Calculated properties

- Hf0.5Zr0.5O2:Y (6.25 cat%) in the monoclinic P21/c phase with compensating V_O on 1.56% of sites, polar-phase (111) in-plane lattice, ε∥ = +3%, this phase in its lowest-energy epitaxial orientation, single quasirandom Hf15Zr15Y2O63 supercell: r2SCAN+rVV10 crystal volume per cation-sublattice site 34.40 Å³, σ∥ (mean in-plane stress, tensile positive) 0.0 GPa
- polar orthorhombic (Pca21) ZrO2 with Ca on 3.12% of the cation sites and compensating vacancies on 1.56% of the O sites, (111) film, εxx = εyy = -2%, single SQS cell (Zr31CaO63): r2SCAN+rVV10 crystal volume per cation-sublattice site 33.33 Å³, ⟨δ_polar⟩ of the anions from fluorite sites 0.287 Å, σ∥ (mean in-plane stress, tensile positive) -7.7 GPa
- planar-constrained hexagonal h-AlN with 12.5% of the cations replaced by Zn and 12.5% by Ti, zero stress, one Al36Zn6Ti6N48 special quasirandom structure (SQS): r2SCAN+rVV10 crystal volume per cation-sublattice site 20.24 Å³, c/a 1.267
- cation–anion codoped Pca2₁ ZrO2 (Ga on 6.25% of cation sites, F on 3.12% of anion sites), stress-free boundary conditions, one quasirandom Zr30Ga2O62F2 simulation cell, whole-cell polarization switching that swaps polar and spacer layers: r2SCAN+rVV10 volume per cation site at the transition state 34.03 Å³, computed Eg (at the transition state) 4.54 eV